formula; space group; system; theory; result; experiment
In2NbO3; P-3; -; r2SCAN meta-GGA; "density 5.87 g/cm³; energy above competing phases 104 meV/atom; cohesive energy 5.15 eV/atom; states at Fermi level 0.27 per eV per atom"; -
ZrTi2Nb2N5; P-6m2; -; r2SCAN meta-GGA; "density 7.00 g/cm³; energy above competing phases 37 meV/atom; cohesive energy 6.85 eV/atom; states at Fermi level 0.36 per eV per atom"; -
IrZn4C3; P-1; -; r2SCAN meta-GGA; "density 7.90 g/cm³; energy above competing phases 96 meV/atom; cohesive energy 4.54 eV/atom; states at Fermi level 0.19 per eV per atom"; -
ZnGa2SiS6; P2; -; r2SCAN+rVV10; "density 3.40 g/cm³; energy above competing phases 12 meV/atom; cohesive energy 3.94 eV/atom"; -
Cu4O; P63/mmc; -; r2SCAN meta-GGA; "density 8.36 g/cm³; energy above competing phases 215 meV/atom; cohesive energy 3.78 eV/atom; states at Fermi level 0.45 per eV per atom"; -
Al4Ti3O12; R3m; spin-paired calculation; r2SCAN+U; density 3.82 g/cm³; -
BaGeO2; P-1; -; r2SCAN meta-GGA; "density 5.46 g/cm³; energy above competing phases 87 meV/atom; cohesive energy 5.19 eV/atom; states at Fermi level 0.03 per eV per atom"; -
Sr3WP4; P21/c; -; r2SCAN meta-GGA; "density 4.26 g/cm³; energy above competing phases 30 meV/atom; cohesive energy 4.38 eV/atom"; -
InC2; P-3m1; -; r2SCAN+rVV10; "density 5.08 g/cm³; energy above competing phases 27 meV/atom; cohesive energy 5.99 eV/atom; states at Fermi level 0.18 per eV per atom"; -
LiCuMg3Ni3O8; C2/m; -; r2SCAN+U; "density 5.18 g/cm³; energy above competing phases 40 meV/atom; states at Fermi level 0.16 per eV per atom"; -
K2O; P63/mmc; -; r2SCAN meta-GGA; "density 2.70 g/cm³; energy above competing phases 113 meV/atom; cohesive energy 2.57 eV/atom"; "K2O (Fm-3m): cohesive energy = 189.2 kcal/mol (atomization energy per formula unit); K2O (phase not stated): density = 2.32 g/cm³ (293 K, cubic)"
SnSi2O5; P4/mnc; -; r2SCAN+rVV10; "density 2.82 g/cm³; energy above competing phases 61 meV/atom; cohesive energy 6.01 eV/atom"; -
AuNbSbTe4; Amm2; -; r2SCAN+rVV10; "density 7.59 g/cm³; energy above competing phases 55 meV/atom; cohesive energy 3.59 eV/atom; states at Fermi level 0.32 per eV per atom"; -
Ni2ZrGe; P63/mmc; -; r2SCAN meta-GGA; "density 8.19 g/cm³; energy above competing phases 32 meV/atom; cohesive energy 5.34 eV/atom; states at Fermi level 0.63 per eV per atom"; -
XeBr2; Pmma; -; r2SCAN+rVV10; "density 4.04 g/cm³; cohesive energy 1.05 eV/atom"; -
BaPoO3; R3c; -; r2SCAN meta-GGA; "density 7.49 g/cm³; cohesive energy 4.52 eV/atom"; -
Ga3S7; Cc; -; r2SCAN+rVV10; "density 3.09 g/cm³; energy above competing phases 74 meV/atom; cohesive energy 3.60 eV/atom"; -
MoSe3; Immm; -; r2SCAN+rVV10; "density 4.52 g/cm³; energy above competing phases 286 meV/atom; cohesive energy 3.81 eV/atom"; -
Ta20Os7Au3; Amm2; -; r2SCAN meta-GGA; "density 18.16 g/cm³; cohesive energy 7.82 eV/atom; states at Fermi level 0.636 per eV per atom"; -
Al2WO6; P-31m; -; r2SCAN meta-GGA; "density 6.63 g/cm³; energy above competing phases 32 meV/atom; cohesive energy 6.40 eV/atom"; -
Al2RuVO6; R32; -; r2SCAN+U; "density 5.32 g/cm³; energy above competing phases 93 meV/atom"; -
MnCoAl2; P4/mmm; -; r2SCAN meta-GGA; "density 5.59 g/cm³; energy above competing phases 15 meV/atom; states at Fermi level 0.34 per eV per atom"; -
W2RuC; P-6m2; spin-paired calculation; r2SCAN meta-GGA; "density 15.78 g/cm³; cohesive energy 7.48 eV/atom; states at Fermi level 0.38 per eV per atom"; -
TaCoSi2; P4/nmm; -; r2SCAN meta-GGA; "density 9.21 g/cm³; energy above competing phases 167 meV/atom; cohesive energy 5.89 eV/atom; states at Fermi level 0.24 per eV per atom"; -